Simulation summary

formula & space group & system & theory & remark & result \\
\hline
zinc-blende ZnS & F-43m & Al on Zn's site, charge +1, atom: S with 1 Al at 2.27 Å and 3 Zn at 2.40 Å, 2.3 Å from the defect & DFT-r2SCAN & - & ground-state partial charge on sulfur from Bader analysis -1.17 e; change in S Bader charge relative to the perfect crystal -0.23 e \\
an extra S atom in amorphous TiSi & - & in one cell, at the most stable site, with nearby atoms Ti 2.39, Ti 2.41, Ti 2.45, Ti 2.46, Ti 2.46, Ti 2.48 Å away & DFT-r2SCAN & a most stable site has a host atom moved to another place, and a lower one may have been missed; a learned potential made the glass & Bader charge on S -1.50 e; approximate partial atomic volume of sulfur 12.0 Å³; largest displacement of any host atom (here Si) 3.50 Å \\